First-principles data

According to DFT-HSE06, TiCrN in P4/nmm (remark: without LO-TO splitting) has a maximum zone-center phonon frequency (no LO-TO splitting) of 639 cm^-1.
According to DFT-PBEsol, Al<sub>7</sub>NiRh<sub>2</sub>Ru<sub>4</sub> in C2/m, No. 12 has an elastic Debye temperature θ<sub>D</sub> of 559.0 K.